Simulation summary

- NbV5W4(110) surface (space group P4/mmm), 6.5 Å film: DFT (r2SCAN) (remark: doubtful) near-Fermi-level density of states (DOS, window half-width ≈ 0.2 eV) 1.075 states/eV per atom
- Sc4Co3Zn (space group P4/mmm): DFT (r2SCAN) near-Fermi-level density of states (DOS, window half-width ≈ 0.4 eV) 0.507 states/eV per atom, spin polarization around the Fermi energy 16.29 %, max. atomic spin moment m_s 1.190 μB
- inverse trirutile WV2O6, Cr substituting for W (Cr_W), 1 in 4: DFT (r2SCAN) near-Fermi-level density of states (DOS, window half-width ≈ 0.4 eV) 0.329 states/eV per atom, spin polarization around the Fermi energy 99.10 %, net spin magnetisation per cell 16 μB, max. atomic spin moment m_s 2.481 μB
- MnCu3Al4 (space group P4/mmm), (110) surface, 6.2 Å film: PBEsol+DMFT maximum dynamically screened moment of a d shell in the paramagnetic state 3.358 μB, maximum equal-time d-shell moment 3.517 μB